Within GW (G0W0 from r2SCAN), Ba<sub>2</sub>SrCaTe<sub>4</sub> (No. 10) is found to have a calculated electronic band gap of 2.97 eV.
Sr3YbMn2O8 (Amm2) was studied in r2SCAN+U, where its calculated electronic band gap equals 0.00 eV.
Within DFT (r2SCAN), Na<sub>4</sub>Ce<sub>3</sub>YS<sub>8</sub> (No. 166) is found to have a calculated electronic band gap of 0.75 eV.
Within hybrid DFT (HSE06), Na<sub>5</sub>Li<sub>3</sub>Br<sub>8</sub> (No. 166) is found to have a calculated electronic band gap of 5.60 eV.